DFT results

We ran DFT-LDA on AlTaZrC (P3̄m1, no. 164) and found that its volume is 15 Å³/atom. We ran GGA-PBE on hcp Re (P63/mmc) (+2% biaxial strain in the (11-20) plane) (remark: doubtful) and found that its mean Fermi velocity is 4.944 10⁵ m/s.